DFT results

formula  symmetry  method  remark  result
HgCs2SiSe4  #82  r²SCAN  doubtful  hole mass (harmonic mean over directions) 1.833 m_e
AgK2Cs3Sb2  #166  OFR2  doubtful  hole mass (harmonic mean over directions) 1.236 m_e
Mg4SiGe3N8  #1  r²SCAN  -  hole mass (harmonic mean over directions) 1.790 m_e; highest zone-centre vibration of the computed cell 860.7 cm⁻¹; energy of mixing from MgSiN2 and MgGeN2 in the Pna21 structure 3.733 meV/atom
Al2Cu2SeS3  #6  optPBE-vdW  -  hole mass (harmonic mean over directions) 1.093 m_e; energy of mixing from CuAlSe2 and CuAlS2 in the P42/m structure 0.776 meV/atom
SnZn2Se2S2  #5  r2SCAN+D3(BJ)  -  hole mass (harmonic mean over directions) 0.391 m_e; energy of mixing from Zn2SnSe4 and Zn2SnS4 in the I-42m structure 3.863 meV/atom
Zn2GeSiP4  I-4  optB88-vdW  -  hole mass (harmonic mean over directions) 0.269 m_e
La2TeH4  #166  optB86b-vdW+SOC  -  hole mass (harmonic mean over directions) 0.858 m_e
Mg2NaRbAs2  #99  GGA-PBEsol  -  hole mass (harmonic mean over directions) 0.594 m_e; shear modulus (Hill average) 14.35 GPa; Young's modulus (Hill average) 35.70 GPa; elastic constant C11 69.50 GPa; elastic constant C12 6.84 GPa
HgNaCsTe2  #119  vdW-DF-C09  -  hole mass (harmonic mean over directions) 0.173 m_e; shear modulus (Hill average) 12.19 GPa; Young's modulus (Hill average) 30.68 GPa; elastic constant C11 40.33 GPa; elastic constant C12 10.86 GPa
MgHgSn2AsP3  P1  GGA-PBEsol  -  hole mass (harmonic mean over directions) 0.128 m_e; shear modulus (Hill average) 26.40 GPa; Young's modulus (Hill average) 69.09 GPa; highest zone-centre vibration of the computed cell 356.8 cm⁻¹; energy of mixing from MgHgSn2As4 and MgHgSn2P4 in the I-4 structure 1.613 meV/atom; Poisson's ratio (Hill average) 0.309
CdNaCsS2  #156  LDA (VWN)  -  hole mass (harmonic mean over directions) 0.807 m_e
AlGaIn3As5  #8  r²SCAN  -  hole mass (harmonic mean over directions) 0.102 m_e; shear modulus (Hill average) 34.68 GPa; Young's modulus (Hill average) 88.02 GPa; Poisson's ratio (Hill average) 0.269; Vickers hardness (empirical estimate) 5.237 GPa; longitudinal speed of sound in a polycrystal 4.595 km/s
Au4Tl4Se2TeS  #44  r²SCAN  -  hole mass (harmonic mean over directions) 0.584 m_e
MgCaSi  #216  TPSS  doubtful  hole mass (harmonic mean over directions) 1.101 m_e
HgGeF6  #148  GGA-PBEsol  doubtful  hole mass (harmonic mean over directions) 3.285 m_e
NaLiMgTe2  P3m1  r²SCAN  -  hole mass (harmonic mean over directions) 0.697 m_e
Cd4SrSe2S3  #71  GGA-PBEsol  doubtful: the gap is so narrow that the bands may be inverted  hole mass (harmonic mean over directions) 0.441 m_e
HgCd2SeTeS  #5  r2SCAN+D3(BJ)  -  hole mass (harmonic mean over directions) 0.179 m_e; energy of mixing from Cd2HgSeTe2 and Cd2HgSeS2 in the Imm2 structure 6.470 meV/atom
HgAgPTe4  #7  PBEsol+D3(BJ)  -  hole mass (harmonic mean over directions) 0.149 m_e
SrCaZrPbO6  R3  GGA-PBEsol  doubtful  hole mass (harmonic mean over directions) 2.140 m_e
Zn4CdS5  #160  r²SCAN  -  hole mass (harmonic mean over directions) 0.560 m_e
CsMg4Bi3  P4/mmm  vdW-DF3-opt1  -  hole mass (harmonic mean over directions) 0.156 m_e
Zn4Hg2TeSSe4  #5  r²SCAN  -  hole mass (harmonic mean over directions) 0.198 m_e; highest zone-centre vibration of the computed cell 289.0 cm⁻¹; energy of mixing from HgZn2SSe2 and HgZn2TeSe2 in the Imm2 structure 0.722 meV/atom
InHHfF6  P1  r²SCAN  doubtful  hole mass (harmonic mean over directions) 6.590 m_e
In4Sb3P  #215  mBJ  -  hole mass (harmonic mean over directions) 0.080 m_e
ZnHg2O3  Cc  GGA-PBEsol  doubtful  hole mass (harmonic mean over directions) 1.526 m_e
CdMgSeS  #9  r²SCAN  -  hole mass (harmonic mean over directions) 0.535 m_e; highest zone-centre vibration of the computed cell 344.2 cm⁻¹
ZrHfPb2O6  #146  r²SCAN  -  hole mass (harmonic mean over directions) 0.773 m_e; shear modulus (Hill average) 23.12 GPa; Young's modulus (Hill average) 57.13 GPa; highest zone-centre vibration of the computed cell 662.8 cm⁻¹; energy of mixing from PbHfO3 and PbZrO3 in the R-3 structure 0.248 meV/atom; Poisson's ratio (Hill average) 0.235
ZnBaOTe  #156  mTASK  -  hole mass (harmonic mean over directions) 0.342 m_e
Sn2Hf2Te3S5  #1  HSE06+D3(BJ)  doubtful: the gap is so narrow that the bands may be inverted  hole mass (harmonic mean over directions) 0.464 m_e
In2CuAgSeS3  #1  HSE  -  hole mass (harmonic mean over directions) 0.396 m_e; energy of mixing from AgCuIn2Se4 and AgCuIn2S4 in the I-4 structure 2.746 meV/atom
Bi2Zn3Sr3AsH3  #146  GGA-PBEsol  -  hole mass (harmonic mean over directions) 0.407 m_e; shear modulus (Hill average) 32.24 GPa; Young's modulus (Hill average) 78.68 GPa; highest zone-centre vibration of the computed cell 1257 cm⁻¹; energy of mixing from SrZnBiH and SrZnAsH in the P3m1 structure 7.095 meV/atom; Poisson's ratio (Hill average) 0.220